First-principles data

| Compound | Space group | Functional | Result |
|---|---|---|---|
| Ni2RbSe2 | I4/mmm, No. 139 | r2SCAN | formation enthalpy -0.63 eV per atom |
| Ra2AcAsO6 | Fm-3m | r2SCANh | total magnetic moment per atom 0.00 μB per atom |
| HfZrO2S2 | R3m | r2SCAN+rVV10 | ρ_calc 6.09 g/cm3; energy above the lowest-energy combination of other phases 67 meV/atom; cohesive energy of the solid 6.87 eV per atom |
| AsCoCrO5 | C2/c, No. 15 | r2SCAN+U | formation enthalpy -1.71 eV per atom |
| B2Ir2Ru | P6_3/mmc, No. 194 | r2SCAN | formation enthalpy -0.23 eV per atom |
| NaYCl4 | P2/c | r2SCANh | calculated lowest direct bandgap 6.10 eV; ρ_calc 2.56 g/cm3; energy above the lowest-energy combination of other phases -1 meV/atom |
| KNb2O6Sr | P4/mmm, No. 123 | r2SCAN | formation enthalpy -2.98 eV per atom |
| Tl4Ba3O5 | R3m | r2SCAN+rVV10 | formation enthalpy -1.76 eV per atom |
| B1 lithium chloride | - | r2SCAN0 | total magnetic moment per atom 0.00 μB per atom |
| As2GaLiMn | P-4m2, No. 115 | r2SCAN | maximum on-site magnetic moment 4.14 μB; magnetisation μ0M 0.00 T; energy gain of the FM state over the most stable alternative spin configuration -124.1 meV per magnetic atom |
| CePbPt5 | R-3, No. 148 | r2SCAN | V/N 19.0 Å3/atom |
| FeRh2Zn | Fm-3m | r2SCAN | total magnetic moment per atom 1.10 μB per atom |